AsCl2 + Cl⁺ + 2e⁻ channel in the electron ionization of gas-phase AsCl3
functional: B2GP-PLYP-D3(BJ)//ωB97X-D3(BJ)
remark: not checked against measurements
thermochemical onset at 0 K: 15.99 eV

the fcc Cu(111) / 3 atomic planes of N-terminated rock-salt TiN(111) / fcc Cu(111) junction, listed from the bottom up, matched at 13:9:13 surface cells, strained by up to 1%, each crystal's close-packed rows turned from the last one's by 14° then 14°, the two leads aligned
functional: r2SCAN meta-GGA
remark: an idealized interface
interfacial interlayer distance at the lower Cu/TiN interface: 1.60 angstrom
shortest Cu-N contact at the bottom TiN-on-Cu interface: 1.86 angstrom
shortest Cu-Ti contact at the bottom TiN-on-Cu interface: 2.72 angstrom

4H-carborundum, Mn-for-Si substitution (MnSi), Wyckoff 2a site, 4-fold coordinated by C, mean neighbour distance 1.88 Å
functional: r2SCAN meta-GGA
local magnetic moment on the Mn atom in charge state -1, within its PAW sphere: 3.46 μB
local magnetic moment on the Mn atom in charge state -2, within its PAW sphere: 3.99 μB

bare Ru(0001), surface Ru atom (bonded to 9 Ru, and to F of the adsorbate; level with the adsorbate-free surface's top heavy atom) beside intact adsorbed CH3F, coverage 0.99 per nm²
functional: r²SCAN ΔSCF on r²SCAN+rVV10 geometries
remark: its lab check passed, but had no case like this
Fermi-referenced Ru 3d5/2 XPS binding energy calibrated to a single measured peak: 279.74 eV
Ru 3d5/2 relative binding energy (substrate line set to zero): -0.26 eV
Ru 3d5/2 BE shift from the substrate line (initial-state part only): -0.19 eV
Ru 3d5/2 final-state shift vs. the substrate line: -0.07 eV

gas-phase dissociative electron attachment e⁻ + Ru(Me-amd)2(CO) → Ru(Me-amd)2⁻ + CO, Me-amd: N,N'-dimethylacetamidinato
functional: r²SCAN-D4//ωB97X-D3(BJ)
remark: not checked against measurements; the double hybrid and the other functionals disagree
thermochemical onset at 0 K: 1.80 eV

hydrogen adatom on hydrogen-precovered rhodium (111) (7.6 × 10¹⁴ preadsorbed atoms/cm²), A = 1.57 nm²
functional: rev-vdW-DF2
remark: this method missed its lab check on clean surfaces; the clean surface's cell may differ in width
change in E_ads with respect to the pristine surface (positive = less strongly bound): 0.03 eV

pristine NiAl(110), C atom (in CO; bonded to O, and to Ni of the surface) of reacted CO2 (split into O (on Al and Ni) and CO (on Ni)), adsorbate coverage of 1.08 per nm²
functional: r²SCAN ΔSCF on r²SCAN+rVV10 geometries
remark: not checked against measurements; other products may be lower
C 1s BE shift from C with 2 bonded O neighbors in CO2 vapor (WF of the adsorbate-free surface added): -6.63 eV
initial-state C 1s CLS vs C bonded to 2 O in CO2(g), after adding Φ of the adsorbate-free surface: -1.32 eV
screening contribution to the C 1s binding energy shift with respect to C bound to 2 O in gaseous CO2, with the work function of the adsorbate-free surface added: -5.31 eV

c-boron monoarsenide, H at an interstitial site (H(i)), charge -1, atom: B with 1 H at 1.20 Å and 3 As at 2.02 Å, 1.2 Å from the defect
functional: HSE06 ΔSCF on r²SCAN geometries
remark: such values missed their lab check, which had only other elements
change in boron 1s binding energy from its perfect-crystal value: -1.33 eV

α-aluminium trifluoride in R-3c, Cr at an interstitial site (Cr(i)), under the most favourable growth conditions for the dopant, Δμ_Cr = 0 eV relative to the elemental phase
functional: r²SCAN with HSE06 band edges
remark: a lower state may be missing; not checked against measurements
formation energy E_f of the defect with charge +1 for a Fermi level at the top of the valence band: -2.84 eV
formation energy E_f of the defect with charge 0 for a Fermi level at the top of the valence band: 7.22 eV

Cu2O(100) with 5.6 bridging OH/nm² (model of native copper oxide), H2 adsorbed on a full inhibitor layer of acetylacetone (enol) (bound by Hacac + OH* → C5H7O2* + H2O; 2.8 per nm²), supercell area of 1.43 nm²
functional: transition-state theory on optB88-vdW//r²SCAN+rVV10
remark: r2SCAN+rVV10 missed its lab check on layers' densities and losses
log10(k_des/s⁻¹) for molecular desorption at 150 °C: 12.4
log10(k_des/s⁻¹) for molecular desorption at 250 °C: 12.4
log10(k_des/s⁻¹) for molecular desorption at 350 °C: 12.3
log10(k_des/s⁻¹) for molecular desorption at 450 °C: 12.3

Y-substituted HfO2 in the tetragonal P42/nmc structure (12.5% of cation sites, filled layer by layer in adjacent planes normal to the polar phase's c axis) with charge-balancing vacancies on 3.12% of the O sublattice, Hf28Y4O62 supercell, zero stress
functional: GGA-PBEsol
remark: not checked against measurements; the tetragonal cell is distorted, and is tetragonal only on average
smallest of the three pseudocubic lattice parameters: 5.100 angstrom
second-longest pseudocubic lattice parameter: 5.109 angstrom
max(apc, bpc, cpc): 5.133 angstrom

gas-phase reaction BiH2(NEtMe) → BiH + HNEtMe
functional: transition-state theory on PBE0-D3(BJ)
remark: not checked against measurements; the products need a change of spin
log10 of the first-order rate coefficient at the high-pressure limit, in s⁻¹, at 200 °C: -1.1
log10 of the first-order rate coefficient at the high-pressure limit, in s⁻¹, at 300 °C: 1.4
log10 of the first-order rate coefficient at the high-pressure limit, in s⁻¹, at 400 °C: 3.2